DFT results

Rh2ZnIn5 (space group No. 84) | DFT (r2SCAN) | single-crystal elastic constant C11: 155 GPa | single-crystal elastic constant C12: 59.9 GPa | single-crystal elastic constant C13: 72.7 GPa | single-crystal elastic constant C33: 115 GPa | single-crystal elastic constant C44: 55.3 GPa | single-crystal elastic constant C66: 45.6 GPa
LaPtIn5 (space group No. 123) | DFT (r2SCAN) | single-crystal elastic constant C11: 129 GPa | single-crystal elastic constant C12: 39.0 GPa | single-crystal elastic constant C13: 45.8 GPa | single-crystal elastic constant C33: 120 GPa | single-crystal elastic constant C44: 29.6 GPa | single-crystal elastic constant C66: 34.3 GPa